Simulation summary

We ran HISS on interstitial H near the interface of Si3N4 on Si(111) (4.1 Å into the Si from interface 2, bonded to 2 Si at charge +1, bonded to 1 Si at charge -1) (remark: one site in one model; its depth differs with its charge; the same calculation in HSE06 missed its lab check) and found that its ε(0/-1) − E_VBM, Si is 1.27 eV.
We ran optB88-vdW//rev-vdW-DF2 on CH₂CHCHCH₂ adsorbed on Rh(211) with an O precoverage of 5.6 nm⁻² (surface cell area 1.07 nm²) (remark: the same calculation in rev-vdW-DF2 missed its lab check on clean surfaces; the layer rearranges into a higher form than its reference, and a lower one may exist; the search may have missed a lower arrangement of the layer) and found that its energy of adsorption (negative = exothermic) is -2.20 eV and its adsorption energy difference from the bare surface (positive if weaker) is 0.58 eV.
When the gas-phase reaction CHCCHCCO → CHCCHC + CO is calculated with ωB97M(2)//PBE0-D3(BJ) (remark: not checked against measurements; a species has a lower, rearranged form), the ΔH_298K of reaction is 393.6 kJ/mol.
When Ca on Al's site next to Sc on Al's site in wurtzite AlN (space group P63mc) (charge 0, spin 1/2, about C1 symmetry, nucleus: Al with 4 N at 1.86 to 1.90 Å, 1.9 Å from the atom with the most spin) is calculated with r2SCAN on HSE06 geometries (remark: the isotropic part lacks core polarization), the isotropic hyperfine parameter a for ²⁷Al is -25.9 MHz and the ²⁷Al anisotropic hyperfine constant b (A∥ = a + 2b) is 0.53 MHz.